First-principles data

compound & space group & system & method & remark & result \\
\hline
GaAs & F-43m & Se on As's site at the As core of the 90° Shockley partial, Burgers vector 1/6⟨112⟩, line along ⟨110⟩, glide plane (111), core structure: glide set, with the double-period reconstruction, one defect per 16.0 Å of line & r2SCAN & - & dNN(Se), bulk, q = +1 2.56 angstrom; Löwdin atomic charge on Se in the bulk (q = +1) 0.00 e \\
gaseous V(NEtMe)2 & - & name: bis(ethylmethylamido)vanadium & binary-encounter-Bethe (BEB) theory on Hartree-Fock orbitals with an ωB97M-V threshold & not checked against measurements & electron-impact total ionization cross section (TICS) at 8 eV 0.100 Å²; electron-impact total ionization cross section (TICS) at 10 eV 0.800 Å² \\
interstitial N in a stack of monoclinic HfO2(010) between Mo(110) electrodes with 5.6 more O per nm² & - & 10.3 Å from the electrode's outer plane at interface 2, in the monoclinic HfO2, 9.4×10¹³ per cm² & LAK & one site in one model & stable charge state for EF at the electrode Fermi level -1 e; defect-induced gain in Bader electrons of the electrode -0.39; Bader charge on N -0.98 e \\
the reaction Ti(CH2)(CH3)* → Ti(CH3)* + CH2* on Si/Ti-terminated C54-TiSi2(131) (axes a < b < c) & - & - & rev-vdW-DF2 & this method puts whole depositions too far uphill & reaction energy relative to isolated adsorbed species, without coadsorbate interactions 0.36 eV \\
fluorinated In2O3(111) surface of the bixbyite phase at a F coverage of 3.4 nm⁻² & - & reaction In* + 3 F* + 2 THF(g) → In vacancy + InF3(THF)2(g) at a top In atom (originally bonded to 3 O and 3 F), 1.78 nm² cell & HSE06-D3(BJ)//r2SCAN+rVV10 & not checked against measurements & overall energy of reaction per atom etched 4.01 eV \\
the reaction H2O* → OH* + H* on Ir(111) precovered with 1.9 hfac per nm² & - & 1.61 nm² cell, hfac: hexafluoroacetylacetonate & r2SCAN+rVV10//rev-vdW-DF2 & not checked against measurements; the layer rearranges into a higher form than its reference, and a lower one may exist & reaction energy relative to isolated adsorbed species, without coadsorbate interactions 0.57 eV \\
cubic GaP & - & B_i center, with the pure elements as reservoirs & r2SCAN with HSE06 band edges & a lower state may be missing; not checked against measurements & defect formation energy at mid-gap 4.07 eV; thermodynamically stable charge state at EF = E_VBM + Eg/2 1 e \\
reaction Al(N(CH3)2)2(Me-amd)* → Al(N(CH3)2)2* + Me-amd* on Al-terminated Ni2Al3(10-11) & - & Me-amd: N,N'-dimethylacetamidinate & optB88-vdW//rev-vdW-DF2 & the same calculation in rev-vdW-DF2 missed its lab check; the barrier may be far too high, as the path may not begin at the reactant's lowest pose; no saddle, as the path falls straight to the products & Ea along the proposed path (from the adsorbed reactant) 0.49 eV; energy of the highest point on the proposed path relative to the gas-phase reactant -2.84 eV \\
alpha-quartz SiO2 & P3221 & (Mg_Si–Mg_Si) defect complex, in its lowest form at each charge & HSE06 & the supercell may bias an open shell's anisotropy; depends on the cell's size; it may have changed its form; not checked against measurements & thermodynamic transition level ε(-1/-2) relative to the valence band maximum under -2% biaxial strain in the (001) plane 3.949 eV; Fermi level above EV at which the stable charge state changes between -1 and -2, for the lowest-energy defect orientation at -1% strain under uniaxial stress along [100] 4.110 eV \\
extra La atom in densified amorphous SiO2 & - & charge +1, mean over cells & r2SCAN & the glass is a bond-switching model & net spin moment at the initial site of the migration path 0.0 Bohr magnetons; shortest interatomic distance to La in the initial state of migration 2.14 angstrom; strain energy of the amorphous host at the initial state of the hop 9.14 eV \\
baddeleyite-type HfO2 & - & (Ca_Hf–F_i) defect complex, net spin 0 μB at charge -1 and 1 μB at charge -2 & HISS & the same atoms are lower as another defect; it has rearranged away from the named sites; one charge is never the lowest (negative U) & ΔQ (-1/-2) 4.24 amu^½ Å; maximum atomic displacement between charge states -1 and -2 0.55 angstrom \\
oxidation of the Ge–Si bond in the SiGe cluster model Ge(SiH3)(OH)2-SiH3 by H2O2 in aqueous solution & - & no further explicit waters, etchant at 1 mol/L, multistep oxidation & B3LYP-D4/C-PCM & this method missed its lab check; ωB97M-V's barriers for Ge and SiGe are far above those from measured etch rates & Gibbs energy change at 25 °C on going from the structure at the foot of the ωB97M-V barrier to the one at its top 102.4 kJ/mol \\
amorphous Ga-Zn-O with Ga:Zn = 1:5 & - & H atom (of a hydroxyl; nearest O at 0.994 and 1.74 Å; its O has Zn at 2.00 Å (which has 4 O), Zn at 2.00 Å (4 O), Zn at 2.20 Å (3 O)) at interstitial H (charge -1; as a hydroxyl; nearest metals Zn at 2.3 Å, Zn at 2.3 Å, Zn at 2.4 Å, Zn at 2.6 Å and Zn at 2.9 Å) & HSE06 on r2SCAN geometries & such values missed their lab check, which had only other elements; a learned potential made the glass; it may ionize in a larger cell; metals trap two of the electrons, and in HSE06 such forms are almost never as stable as charge +1; includes a lasting rearrangement of the glass & nuclear quadrupole coupling constant C_Q of ²H 0.207 MHz; quadrupolar asymmetry parameter ηQ 0.03 \\
hexagonal TaN & P-62m & Sn diffusion by exchange with a vacancy, on Ta's site, paired with a vacancy of Ta & r2SCAN & - & Bader atomic charge of tin in the transition-state configuration 0.45 e; local magnetic moment on Sn in the transition state 0 Bohr magnetons; relaxation volume at the saddle point 4.4 Å³; nearest tin-nitrogen distance at the transition state 2.14 angstrom; nearest tin-tantalum distance at the transition state 2.64 angstrom \\
4H-SiC & P63mc & (P_Si–V_C) defect complex, on the hexagonal site of Si and the quasi-cubic site of C, net spin 0 μB at charge +3 and 1 μB at charge +2, in a metastable form at charge +2 & r2SCAN & the pair isn't bound at some charges & ΔQ (+3/+2) 1.62 amu^½ Å; maximum atomic displacement between charge states +3 and +2 0.19 angstrom \\
bare TiN (100) substrate & - & adsorbed product of the step Si2H6 → SiH3* + SiH3*, coverage 0.86 per nm² & r2SCAN on r2SCAN+rVV10 geometries & the product may have lower forms & post-adsorption work function φ 3.36 eV \\